Calculated properties

the 180° domain wall on (010) in polar orthorhombic (Pca21) Hf0.5Zr0.5O2, with the tetragonal pattern kept and the polar layers in register, cations ordered in planes that alternate along c by HSE06 on r2SCAN+rVV10 geometries (remark: not checked against measurements) → calculated energy gap (of a single domain, on the supercell's k-mesh) 5.62 eV, calculated energy gap (with the walls, on the supercell's k-mesh) 5.55 eV, ΔEv (relative to single domain) 0.09 eV, Ec − Ec(single domain) 0.02 eV
Pd2 Si1 in P-62m, #189 by PBEsol (remark: not checked against measurements; the crystal distorts easily, so it may depend on the cell; may depend on the cell's size) → silicon vacancy-interstitial pair formation energy, defects far apart 2.56 eV